With HSE, we obtain for a N interstitial (N_{i}) in amorphous O62.5Al25Hf12.5 (site average) (remark: this method missed its lab check; a learned potential made the glass) a vertical level above valence band (charge -1 to 0) of 0.66 eV, a vertical level below conduction band (charge -1 to 0) of 5.07 eV, a vertical level above valence band (charge -2 to -1) of 0.53 eV, a vertical level below conduction band (charge -2 to -1) of 5.20 eV, a vertical level above valence band (charge -2 to -3) of 4.55 eV and a vertical level below conduction band (charge -2 to -3) of 1.18 eV. With r2SCAN+rVV10, we obtain for amorphous Sn75W13In12 oxide (remark: a learned potential made the glass; this method failed its lab check; its conductivities tend to be low) a Allen-Feldman thermal conductivity at 300 K of 0.741 W/(m K) and a thermal diffusivity at 300 K of 0.310 mm²/s. Calculations on amorphous C31N28Si24H17 (2.571 g/cc) with r2SCAN+rVV10 (remark: a learned potential made the glass; this method failed its lab check; its conductivities tend to be low) yield a Allen-Feldman thermal conductivity at 300 K of 1.17 W/(m K) and a thermal diffusivity at 300 K of 0.579 mm²/s. With r2SCAN+rVV10, we obtain for amorphous C70H30 (2.425 g/cc) (remark: a learned potential made the glass; the glass is under strong stress) a harmonic heat capacity (100 K) of 0.109 J/(g K), a harmonic heat capacity (150 K) of 0.253 J/(g K), a harmonic heat capacity (200 K) of 0.425 J/(g K), a harmonic heat capacity (250 K) of 0.612 J/(g K), a harmonic heat capacity (300 K) of 0.801 J/(g K) and a harmonic heat capacity (400 K) of 1.16 J/(g K). With r2SCAN+rVV10, we obtain for amorphous Ge36Sb26Se38 (remark: a learned potential made the glass) a harmonic heat capacity (500 K) of 0.279 J/(g K) and a harmonic heat capacity (600 K) of 0.281 J/(g K). With r2SCAN+rVV10, we obtain for amorphous Si51B29Ba20 oxynitride with 21% N (remark: a learned potential made the glass) a mean Born charge (B) of 2.04 e, a mean Born charge (Ba) of 2.63 e, a mean Born charge (N) of -2.05 e, a mean Born charge (O) of -1.77 e and a mean Born charge (Si) of 3.19 e. Calculations on amorphous Sb53Te27Se20 (at.%) with r2SCAN with HSE06's shift (remark: a learned potential made the glass) yield a refractive index at 1550 nm of 5.039. Calculations on amorphous (HfO2)0.876(Al2O3)0.124 with r2SCAN+rVV10 (remark: a learned potential made the glass) yield a harmonic heat capacity (500 K) of 0.363 J/(g K) and a harmonic heat capacity (600 K) of 0.377 J/(g K). With r2SCAN with HSE06's shift, we obtain for amorphous (SiO2)0.547(SrO)0.4(B2O3)0.053 (remark: a learned potential made the glass) a calculated Tauc gap of 6.254 eV and a refractive index at 633 nm of 1.607. With r²SCAN, we obtain for amorphous Co82Cr6B12 (at.%) (remark: a learned potential made the glass) a density of 8.429 g/cm³, a mean coordination of 12.395, a mean bond length of 2.457 Å and a formation energy of 0.106 eV/atom. With r2SCAN+rVV10, we obtain for amorphous (In2O3)0.176(ZnO)0.341(SnO2)0.318(GeO2)0.165 (remark: a learned potential made the glass) a harmonic heat capacity (500 K) of 0.475 J/(g K) and a harmonic heat capacity (600 K) of 0.490 J/(g K). Calculations on amorphous Zn74Hf15Sn11 oxide with r2SCAN+rVV10 (remark: a learned potential made the glass) yield a harmonic heat capacity (100 K) of 0.192 J/(g K), a harmonic heat capacity (150 K) of 0.274 J/(g K), a harmonic heat capacity (200 K) of 0.336 J/(g K), a harmonic heat capacity (250 K) of 0.381 J/(g K), a harmonic heat capacity (300 K) of 0.413 J/(g K) and a harmonic heat capacity (400 K) of 0.453 J/(g K). With r2SCAN+rVV10, we obtain for amorphous Ge18S82 (at.%) (remark: a learned potential made the glass) a density of 2.36 g/cm³. Calculations on amorphous Hf62Sc38 oxide with r2SCAN+rVV10 (remark: a learned potential made the glass) yield a Cahill-Pohl minimum thermal conductivity at 300 K of 0.99 W/(m K), a Cahill-Pohl minimum thermal conductivity at high temperature of 1.1 W/(m K), a longitudinal speed of sound of 5.21 km/s and a transverse speed of sound of 2.72 km/s. With r2SCAN+D3, we obtain for amorphous Ge23Si16As7Se29.7S24.3 (at.%) (remark: a learned potential made the glass) a formation energy of -0.290 eV/atom. Calculations on amorphous Ga28Sb12Se60 with r2SCAN+rVV10 (remark: a learned potential made the glass) yield a harmonic heat capacity (500 K) of 0.300 J/(g K) and a harmonic heat capacity (600 K) of 0.302 J/(g K).